Computed values

r²SCAN run on BHf2 (space group #12) finished: crystal density = 12.37 g/cm³, energy relative to competing phases = 68 meV per atom, cohesion energy = 6.77 eV per atom, density of states at the Fermi level = 0.42 per eV per atom